Calculated properties

r²SCAN run on Zn2SSe in P3m1, biaxial ε∥ = -0.5%, (0001) plane finished: directionally averaged hole effective mass (harmonic mean) = 0.378 mₑ, E_strained − E_unstrained = 0.484 meV/atom, mean in-plane stress σ∥ (positive = tensile) = -0.739 GPa
GGA-PBE run on CsKPtF6 in F-43m, +1% uniaxial strain along [111] finished: mean atomic volume = 20.5 Å³/atom
GGA-PBEsol run on CaGe2 in I4/mmm finished: longitudinal sound velocity vl (polycrystalline) = 4.141 km s⁻¹, speed of sound (shear waves, polycrystal) = 2.042 km s⁻¹, Debye temperature (elastic) = 246.2 K
LDA run on W2Te in P-3m1 finished: crystal density = 15.55 g/cc, average nearest-neighbor distance ⟨dNN⟩ = 2.719 Å, lattice parameter a = 3.113 Å, c lattice constant = 18.91 Å, average first-shell bond length around the W site = 2.714 Å
GGA-PBEsol run on Tl3AsSe2S in Cm, biaxially strained by +2.25% in the (001) plane, cell otherwise fixed finished: directionally averaged hole effective mass (harmonic mean) = 0.329 mₑ, E_strained − E_unstrained = 3.511 meV/atom, mean in-plane stress σ∥ (positive = tensile) = 0.875 GPa
SevenNet-l3i5 (machine-learned potential) run on ScAgOS in I-4m2 finished: mean atomic volume = 16.2 Å³/atom
PBE+D3(BJ) run on AlB7N6P2 in Pm finished: E_f = -0.64 eV atom⁻¹
r2SCANh run on silicon in C2/m finished: theoretical minimum direct band gap = 1.146 eV; vs observed: Si (diamond, Fd-3m): smallest direct gap = 3.4 eV (approximate)